DFT results

gaseous C4F7O (SMILES F[C]1OC(F)(F)C(F)(F)C1(F)F) was studied in ωB97M-V//ωB97X-D3(BJ) (remark: not checked against measurements), where its adiabatic IE equals 8.20 eV.